First-principles data

MACE-MPA-0 (machine-learned potential) predicts that monoclinic Cd₂Si₂Sb₃I₃ in Cm, monoclinic (remark: doubtful: it includes the strain energy of another functional's geometry) has a formation energy of -0.09 eV/atom. revPBE gives tetragonal intermetallic NiCuAl₂ in P4/mmm, tetragonal a formation energy of -0.44 eV/atom. PBEsol predicts that orthorhombic GaIn₄Sb₃As₂ in Imm2, orthorhombic has a formation energy of -0.12 eV/atom. PBE predicts that cubic ZrTe (zirconium monotelluride) in Fm3̄m, cubic (remark: doubtful: it includes the strain energy of another functional's geometry) has a formation energy of -0.46 eV/atom. PBE gives tetragonal TaWGe₂Si₂ in P4mm, tetragonal a formation energy of -0.19 eV/atom. PBEsol gives orthorhombic intermetallic Pd₃Ag₂CuSn₂ in Pmm2, orthorhombic a formation energy of -0.27 eV/atom. PBEsol predicts that orthorhombic platinum palladium silicide (PtPd₅Si₃) in Amm2, orthorhombic has a formation energy of -0.76 eV/atom. PET-OMat-S (machine-learned potential) gives BiSb in P4/mmm (started as P4/mmm) a formation energy of 0.08 eV/atom. PBEsol gives monoclinic intermetallic CoCuAl₅ in Cm, monoclinic a formation energy of -0.13 eV/atom. LDA predicts that rhombohedral ordered Hf₀.₅Zr₀.₅ in R3̄m, rhombohedral has a formation energy of 0.04 eV/atom. PET-OMat-S (machine-learned potential) gives trigonal SiAs₂CSe₅ in P3m1, trigonal (remark: doubtful: it includes the strain energy of another functional's geometry) a formation energy of 0.43 eV/atom. PBE gives rhombohedral Hg₂AsI in R3m, rhombohedral a formation energy of -0.14 eV/atom.